First-principles data

1. Al2CTe in I-42d, neutral Al vacancy: r2SCAN total magnetic moment difference (cell with one vacancy minus perfect cell) 1 μB
2. Gd2GeO5 in P21/c, neutral vacant O site (Va_{O}), O-rich growth conditions: r2SCAN E_form 3.42 eV
3. SrRh3Sb2 in C2/m: r2SCAN shear modulus 53 GPa, Young's modulus of elasticity 138 GPa
4. Fe14MnSi in Cmmm, N in an interstitial position (N_{i}): r2SCAN binding energy of a single interstitial N atom 0.40 eV, effective volume of one added nitrogen atom 7.6 Å3, change in total cell magnetisation on addition of one nitrogen atom -0.07 μB
5. ZnBa2P2(110) in Ibam: r²SCAN+rVV10 surface energy 0.64 J/m²
6. ScBi3O6 in Iba2: r2SCAN calculated density 7.79 g/cm^3, crystal binding energy relative to isolated atoms 4.63 eV atom⁻¹
7. Bi3AlO6 in Cmc21: HSE06 with spin-orbit coupling where it matters, at 300 K HSE06 electron DOS mass 2.71 mₑ
8. AuBi15Lu16O48 in R3: r2SCAN B_0 76 GPa